DFT results

| Compound | Symmetry | System | Theory | Remark | Result |
|---|---|---|---|---|---|
| zinc blende GaN with Sr on 4.17% of the cation sites and Ge on 4.17% of the cation sites | - | stress-free, one quasi-random Ga44Sr2Ge2N48 cell | HSE06 on r2SCAN+rVV10 geometries | not checked against measurements | relative energy with respect to the wurtzite phase 37.0 meV per formula unit |
| x = 1.5 composition of a-SiOₓ modeled by Si44O66 | - | reaction Si-O + H2 → Si-H + H-O of one molecule with one Si-O bond, scission of a representative 1.6 Å bond, with 4 O around the attacked silicon and 2 Si subtending 156° at the leaving oxygen | PBE0-D3(BJ) on r2SCAN+rVV10 geometries | barely checked against measurements; the glass is a bond-switching model; probably about 0.2 eV too low, to judge by coupled cluster on molecules; the attacked bond doesn't fully break; a higher saddle may lie on the way | transition-state energy relative to the gas-phase molecule and pristine glass 2.51 eV; activation energy relative to the molecule's lowest-energy state next to the bond 2.33 eV |
| aluminum arsenide (AlAs) | F-43m | constant hydrostatic P = 8 GPa, tension ∥ [100], other σ_ij relaxed, σ and ε referenced to the state under P alone | r²SCAN | - | transverse strain ε_⊥ orthogonal to [010] and the load under an applied tensile strain of 15% -4.6 %; transverse strain ε_⊥ orthogonal to [010] and the load under an applied tensile strain of 17.5% -5.1 %; transverse strain ε_⊥ orthogonal to [010] and the load under an applied tensile strain of 20% -5.6 % |
| Ti2AlC | P63/mmc | Nb migration by the vacancy mechanism, on Al's site, paired with a vacancy of Al | optB86b-vdW on r2SCAN geometries | not checked against measurements; an upper bound; activation energies built on it missed their lab check | barrier to migration parallel to the (001) plane 0.62 eV; highest saddle-point energy for solute jumps, relative to the most stable solute–vacancy pair 0.58 eV |
| α-AlF3(01-12), six-coordinated site | - | reaction Al(C2H5)3* → Al vacancy + Al(C2H5)3(g) at a top Al atom (originally bonded to 6 F), A = 1.92 nm² per surface cell | r2SCAN+rVV10 | not checked against measurements; a state may be metastable | desorption energy (E_des) of the etch product 3.00 eV |
| amorphous In-Ga oxide (In:Ga = 1:5) | - | O atom (of a hydroxyl; neighbours Ga at 1.84 Å (which has 4 O), In at 2.15 Å (6 O); H at 0.987 Å; 0.99 Å from the defect) at interstitial H (charge +1; as a hydroxyl; nearest metals Ga at 2.2 Å, Ga at 2.5 Å, In at 2.6 Å, Ga at 2.8 Å and Ga at 3.0 Å) | r2SCAN ΔSCF | a learned potential made the glass; without the cell's charged background, about 0.2 eV higher per unit of positive charge | E_B(O 1s) − ⟨E_B(O 1s, defect-free film)⟩ 1.40 eV |
| Cl-covered Ge(001)-2×1 | - | reaction GeH2(g) + Cl* → GeH2Cl* (insertion in a surface bond) at a surface Sn atom next to Ge, 2.56 nm² cell | r2SCAN+rVV10 | - | formed Ge-Sn bond length in the final state (FS) 2.64 angstrom; formed Ge-Cl bond length in the final state (FS) 2.14 angstrom |
| Mo(PF3)2* → Mo(PF3)* + PF3* on the Mo/N-terminated β-Mo2N(001) surface | - | - | r2SCAN+rVV10//rev-vdW-DF2 | this method puts whole depositions too far uphill | energy of reaction with all species adsorbed separately 0.55 eV |